First-principles data

| formula | system | method | remark | d_min(W–W) [Å] | longest W–W bond length [Å] | surface–adsorbate W–Si bond length [Å] |
|---|---|---|---|---|---|---|
| pristine W(110) | surface W atom (bonded to 10 W, and to Si of the adsorbate; 0.1 Å above the adsorbate-free surface's top heavy atom; one of 3 alike) beside reacted Si(nPr)Cl3 (split into C3H7Si (on W) and 3 × Cl (on W)), coverage 0.88 per nm² | r²SCAN+rVV10 | other products may be lower | 2.70 | 3.19 | 2.84 |